Computed values

1. orthorhombic ScHf3N4 (Cmmm): r²SCAN bulk modulus 264 GPa
2. trigonal GeSb4Te4 (P-3m1): r²SCAN+D4 bulk modulus 33 GPa
3. hexagonal MgNbB4 (P6/mmm): PBEsol bulk modulus 202 GPa
4. rhombohedral HoSc2Mn9 (R-3m): r²SCAN bulk modulus 59 GPa